Crystal & Space group & System & Method & Remark & D(E) averaged from about 0.2 eV below to about 0.2 eV above E_F [states/eV per atom] \\
\hline
ordered Ba0.5Sr0.5 & - & (10-10)-cut slab, ≈11 Å thick, Ba → Cs substitution at the outermost Ba sites & r2SCAN meta-GGA & - & 1.609 \\
Ga2 Mg1(0001) surface & P6_3/mmc & 6.8 Å slab & optB88-vdW & doubtful: the cells may differ in a second way, such as a distortion that only some of them made, so their differences needn't come from the stated change & 0.370 \\